When the reaction Mo((CH3)3CN)2(N(CH3)2)N* → Mo((CH3)3CN)2(N(CH3)2)* + N* on Mo/N-terminated β-Mo2N(001) is calculated with rev-vdW-DF2, the stretched Mo-N bond length in the TS geometry (bond breaking) is 3.30 Å, the modulus of the imaginary harmonic frequency of the transition structure on a rigid slab is 156 1/cm, the Bader charge on the adsorbate in the transition state (net) is -1.82 e and the ZPE(TS) − ZPE(reactant state) is 0.01 eV.